* SrTmInO₄ in Pmc2₁: r2SCAN (remark: 4f moments left out) magnetic moment 0.0 μB/atom